Task: estimate the HSE06 on r²SCAN+rVV10 geometries result for a free-standing (001) film of 6 cation layers cut from polar orthorhombic (Pca21) HfO2 (polar axis c, with 1 × (O replaced by NH) on each face per 26 Å² cell, faces named by its polarization as cut) (remark: not checked against measurements; the film left that phase as it relaxed, and what it became depends on the search; rough, as the bare film leaves this phase).
Answer: energy change from the bare film (per O replaced by NH, taking up NH3 and giving off H2O, negative if favorable) 1.048 eV

Q: What does optB88-vdW on rev-vdW-DF2 geometries give for an ordered monolayer of the phosphonic acid C18H39O3P (R-PO(OH)2 → RPO3* + H2, R = octadecyl) on clean Cu(111) single-crystal surface (remark: not checked against measurements; a small difference, which magnifies errors; at one density or more, includes a rearrangement of the surface)?
A: The reaction energy per added molecule (on going from 4.55 to 5.21 per nm², negative if favourable) is -1.0 eV.